Simulation summary

Task: estimate the r2SCAN meta-GGA result for monoclinic Ta4NbSn (space group C2/m, #12).
Answer: Sn 5p electron count per atom (filled states) 3.0 and tin 5p band centre (filled states only, Fermi level at zero) -3.71 eV

Q: What does r2SCAN meta-GGA give for monoclinic Cs4Rb3AgF8 (space group C2/m, #12)?
A: The F 2p electron count per atom (filled states) is 5.8 and the mean energy of the filled fluorine 2p states measured from the valence band edge is -1.98 eV.

Q: What does r2SCAN meta-GGA give for Mg3Al (space group Imm2)?
A: The Al 3p electron count per atom (filled states) is 3.2 and the aluminum 3p band centre (filled states only, Fermi level at zero) is -2.94 eV.

Task: estimate the r2SCAN meta-GGA result for Ca3Rh4Sn2 (space group C2/m).
Answer: Rh 4d electron count per atom (filled states) 8.7, rhodium 4d band centre (filled states only, Fermi level at zero) -2.06 eV, Sn 5s electron count per atom (filled states) 1.5, tin 5s band centre (filled states only, Fermi level at zero) -7.98 eV, Sn 5p electron count per atom (filled states) 3.0 and tin 5p band centre (filled states only, Fermi level at zero) -3.11 eV